First-principles data

Within HISS, ZrTiN in Pmmn is found to have a DOS within ~0.4 eV of E_F of 0.491 states/eV per atom.
Al substituting for Sn in NbSnS2Se2 in P-3m1 (1 in 4) was studied in optB88-vdW, where its DOS within ~0.4 eV of E_F equals 0.348 states/eV per atom.
Within hybrid DFT (HSE06), SnNiZr4 in P4/mcc, no. 124 is found to have a DOS within ~0.4 eV of E_F of 0.805 states/eV per atom.
Within DFT (PBEsol), C substituting for N (next to 1 Nb, 1 Ta and 4 Ti) in Ti2TaNbN4 in I4/mmm (1 in 20) is found to have a DOS within ~0.4 eV of E_F of 0.420 states/eV per atom.
Within hybrid DFT (HSE06), ordered Hf0.2Ti0.8C in I4/m, no. 87 is found to have a DOS within ~0.4 eV of E_F of 0.099 states/eV per atom.
Within r2SCAN+SOC, a Br-for-I substitution in Mo3S3I in R-3, no. 148 (1 in 4) is found to have a DOS within ~0.4 eV of E_F of 0.566 states/eV per atom.
Zr2CaSrN4 in Imma, no. 74 was studied in DFT (LDA), where its DOS within ~0.4 eV of E_F equals 0.197 states/eV per atom.
Ni2La2GeSi in P4mm, no. 99 was studied in HSE12, where its DOS within ~0.4 eV of E_F equals 0.460 states/eV per atom.
Within rev-vdW-DF2, a Sb-for-Si substitution in Mo4W2C5Si in P3m1, no. 156 (1 in 4) is found to have a DOS within ~0.4 eV of E_F of 0.376 states/eV per atom.
Ga4Ni3MnY2 in P-4m2, no. 115 was studied in r2SCAN+rVV10, where its DOS within ~0.4 eV of E_F equals 0.627 states/eV per atom, its spin polarization ratio near the Fermi energy equals -1.63 % and its maximum spin magnetic moment on a single atom equals 3.761 μB.
A Mo-for-Nb substitution (next to 5 Nb and 3 W) in W3Nb4 in R-3m, no. 166 (1 in 16) was studied in HSE12s, where its DOS within ~0.4 eV of E_F equals 0.686 states/eV per atom.
Within SOGGA, a Zr-for-Nb substitution (15-fold site) in Zn7Nb6 in R-3m, no. 166 (1 in 24) is found to have a DOS within ~0.4 eV of E_F of 0.677 states/eV per atom.
Pd5Ta in P2/m, no. 10 was studied in DFT (r2SCAN), where its DOS within ~0.4 eV of E_F equals 0.488 states/eV per atom.
Within vdW-DF-cx, Bi substituting for Sb in Au7AgIn2Sb2 in C2/m (1 in 4) is found to have a DOS within ~0.4 eV of E_F of 0.412 states/eV per atom.
Within WC, Y3AsSb2 in Fmmm, no. 69 is found to have a DOS within ~0.4 eV of E_F of 0.136 states/eV per atom.
Within DFT (PBEsol), the neutral Ta vacancy (site 1 of 2) in NiTa3S6 in P6_322, no. 182 (40-atom cell) is found to have a DOS within ~0.4 eV of E_F of 0.478 states/eV per atom, a spin polarization ratio near the Fermi energy of -1.50 %, a net spin magnetization integrated over the cell of 2.647 μB and a maximum spin magnetic moment on a single atom of 0.761 μB.